DFT results

monoclinic Zn₈S₂Se₃Te₃ (space group Pm) was studied in PET-MAD-S 1.6 (machine-learned potential), where its bulk modulus B0 equals 58 GPa. Within rev-vdW-DF2, monoclinic Ge₂BiSb₃Te₈ (space group Pm) ((001) biaxial strain, ε = -0.8%) is found to have a maximum distance from Te to its first-shell neighbors of 3.266 angstrom and an out-of-plane strain ε⊥ for the (001) orientation of 0.920 %. tetragonal HfZr₃S₈ (space group P4/mmm) was studied in MACE-MPA-0 (machine-learned potential), where its formation energy per atom equals -1.3 eV per atom. tetragonal Sc₄AlGaN₆ (space group P4/nmm) ((100) in-plane biaxial strain of +1.5%, no out-of-plane cell relaxation) was studied in DFT (PBEsol), where its E(ε) − E(0) equals 7.467 meV/atom and its direction-averaged in-plane stress σip (positive for tension) equals 7.579 GPa. tetragonal Ca₂TiSnO₆ (space group P4/mmm) (using the Sr₂TiSnO₆ cell parameters) was studied in PBE0, where its calculated direct gap Eg,dir equals 4.638 eV. Within PET-OMAD-S (machine-learned potential), Ti4AlC3 (space group P63/mmc) is found to have a volume of 12 Å^3/atom. Within DFT (PBEsol), tetragonal CoRuAl₂ (space group P4/mmm) is found to have a near-Fermi-level density of states (DOS, window half-width ≈ 0.2 eV) of 0.582 states/eV per atom and a mean Fermi speed of 3.717 10⁵ m/s. Within DFT (PBEsol), AlVC2 (space group P3m1) (+1% biaxial strain in the (0001) plane) is found to have a cell length a of 3.431 angstrom, a unit-cell edge length c of 8.319 angstrom, a mass per unit volume of 3.991 g/cc, an average nearest-neighbor distance of 1.988 angstrom, a minimum distance from V to its nearest neighbors of 1.973 angstrom and a maximum distance from V to its first-shell neighbors of 2.032 angstrom.